Calculated properties

At the r²SCAN level, V_O–N complex near the a-SiO₂/a-InGaZnO₄ interface, model 2 (within non-crystalline InGaZnO₄, 3.2 Å from interface no. 1) (remark: one site in one model; shallow levels aren't counted) shows a stable charge with the Fermi level at the VBM of amorphous InGaZnO4 of 1 e and a stable charge with the Fermi level at the CBM of amorphous InGaZnO4 of -1 e.
According to HSE06, an O vacancy with added NH near the interface of amorphous Al₂O₃ on amorphous InGaZnO₄ (within non-crystalline InGaZnO₄, 0.2 Å from interface no. 1) (remark: one site in one model; shallow levels aren't counted; the passivant doesn't stay bonded at the defect; includes a wider rearrangement of the stack) has a stable charge with the Fermi level at the VBM of amorphous InGaZnO4 of 4 e and a stable charge with the Fermi level at the CBM of amorphous InGaZnO4 of 0.00 e.